Calculated properties

* GaAs (F-43m) with Hf on 3.12% of the Ga sites (6.9×10²⁰ cm⁻³), periodic array of neutral dopants, at the undoped r2SCAN lattice, no spin-orbit coupling: TASK on r2SCAN geometries (remark: not checked against measurements) centroid of the minority-spin Hf d resonance in the conduction band, measured from the valence band maximum 2.56 eV, lower edge of the minority-spin Hf d resonance in the conduction band relative to the valence band maximum 2.32 eV, minority-spin Hf d CB-resonance top, E − E<sub>VBM</sub> 2.76 eV, electron filling of the minority-spin hafnium d level within the conduction band 0.0 %, fraction of the minority-spin Hf d conduction-band state localized on Hf 37 %